Q: What does BEEF-vdW give for Ca₄H₆BrCl (C2/m, #12)?
A: The transverse acoustic velocity v_T in polycrystalline form is 3.048 km/s and the Debye temperature from elastic constants is 406.7 K.